DFT results

Y3NbPd12 (space group P4/mmm)
functional: r2SCAN
Y 4d orbital occupancy per atom: 2.0
occupied Y 4d band center relative to the Fermi level: -2.89 eV
Nb 4d orbital occupancy per atom: 4.0
occupied Nb 4d band center relative to the Fermi level: -3.32 eV
Pd 4d orbital occupancy per atom: 9.3
occupied Pd 4d band center relative to the Fermi level: -2.94 eV

CuFeCrSe4 (space group P4_122)
functional: r2SCAN
Cu 3d orbital occupancy per atom: 9.7
occupied Cu 3d band center relative to the Fermi level: -2.58 eV
Fe 3d orbital occupancy per atom: 6.5
occupied Fe 3d band center relative to the Fermi level: -3.15 eV
Cr 3d orbital occupancy per atom: 4.8
occupied Cr 3d band center relative to the Fermi level: -2.49 eV